Calculated properties

Within r2SCAN+rVV10 with HSE06 band edges, MoSTe on Mo0.25W0.75Te2 (remark: this method failed a lab check: barrier for holes) is found to have a valence band discontinuity ΔEv (positive if higher in Mo₀.₂₅W₀.₇₅Te₂) of -0.0532 eV. Within r2SCAN+rVV10, the trigonal Ti₃O (101̄1)/hexagonal Ru (101̄1) interface is found to have a work per unit area to separate the interface into two free surfaces of 5.55 J m-2, a shortest film–substrate distance of 2.32 Å and a ΔΦ (Ti₃O relative to Ru) of -1.55 eV. a hexagonal NbAu₂ (112̄0)/cubic PbS (100) Schottky contact was studied in r2SCAN+rVV10 with HSE06 band edges (remark: this method failed a lab check: a barrier's change between two metals on one substrate), where its barrier height ΦBp equals 0.269 eV. Within r2SCAN+rVV10, the tetragonal Ta₂Se (001)/trigonal SnSe₂ (0001) interface (remark: this method failed a lab check: work of separation) is found to have a work per unit area to separate the interface into two free surfaces of 0.476 J m-2.